Crystal, Symmetry, Case, expt., Method, Remark, Energy of formation [eV per atom]
Nb4N5, I4/m, -, -, GGA-PBEsol, -, -1.28
cubic perovskite SrNbO3, Pm-3m, -, -, r2SCAN meta-GGA, -, -3.09
HfV3Pb2C2, P3m1, -, -, PET-OMat-S (machine-learned potential), -, -0.29
Mg3PtPd8, R-3m, -, -, r2SCAN meta-GGA, -, -0.31
Mg2Hg2SSe3, P3m1, -, -, PET-MAD-S 1.6 (machine-learned potential), -, -0.86
Ga4N2PAs, P3m1, -, -, r2SCAN meta-GGA, -, -0.24
Rb2Sn2AsBi, P3m1, -, -, PBEsol+D3(BJ), -, -0.32
TaNb2, Cmmm, -, -, SevenNet-l3i5 (machine-learned potential), -, -0.01
LaAlS3, R-3c, -, -, MACE-MPA-0+D3(BJ) (machine-learned potential), -, -1.72
germanium monoselenide, Pmma, -, GeSe (Pnma): formation enthalpy = -50.3 kJ/mol (298.15 K), PET-MAD-S 1.6 (machine-learned potential), doubtful: it includes the strain energy of another functional's geometry, -0.23
Ag2CuGa2, C2/m, -, -, RPA@r2SCAN, doubtful: it includes the strain energy of another functional's geometry, 0.03
Li2PbCrO4, I-42m, -, -, HSE06 hybrid DFT, -, -1.75
LaCrH6, R-3m, -, -, BLYP, doubtful: it relaxed to a cell whose proportions differ from the given one's by over 8%, -0.20
Co4Rh, I4/m, -, -, SevenNet-l3i5 (machine-learned potential), -, 0.03
Ti2I3Br3, Amm2, -, -, GGA-PBEsol, doubtful: it includes the strain energy of another functional's geometry, -1.24
SrCaIr3Rh, R-3m, R-3m atomic arrangement with 25% mixed pairs, -, r2SCAN meta-GGA, -, -0.42
MgMn6Se5Te2, R3m, -, -, r2SCAN meta-GGA, -, -0.85
TaNbW6, Amm2, -, -, BEEF-vdW, doubtful: it includes the strain energy of another functional's geometry, -0.07
Sr4CuAuAs2, I4mm, -, -, HSE06 hybrid DFT, doubtful: it includes the strain energy of another functional's geometry, -0.78
ZrCdAl2, P4/mmm, -, -, r2SCAN meta-GGA, -, -0.40
Y6Ir4AgAu, I4/mmm, -, -, MACE-MPA-0 (machine-learned potential), -, -0.75
WCu3, P4/mmm, -, -, DFT-LDA, doubtful: it includes the strain energy of another functional's geometry, 0.21
Hf2ZrSe4Te2, C2/m, -, -, rev-vdW-DF2, -, -1.18
LiHgPS4, I-4, -, -, r2SCAN meta-GGA, -, -0.60
Mn5AlSi4, P4/mmm, -, -, GGA-PBEsol, doubtful: it relaxed to a cell whose proportions differ from the given one's by over 8%, -0.42
Sc4NbGa3, I4/mmm, -, -, r2SCAN meta-GGA, -, -0.46
Pb5ZnSeTe5, P3m1, -, -, PET-OMAD-S (machine-learned potential), -, -0.34
Zr6CO2, P-31m, -, -, mBEEF, -, -1.50
IrRuRh4Ni2Al8, Imm2, -, -, SOGGA, -, -0.90
MnFe11Co4Pd2Ni2, I4mm, -, -, BEEF-vdW, doubtful: it includes the strain energy of another functional's geometry, 0.02
MgTiPd4, Cmmm, -, -, DFT-LDA, -, -0.56
Ru3AgCo3, R3m, -, -, GGA-PBEsol, -, 0.29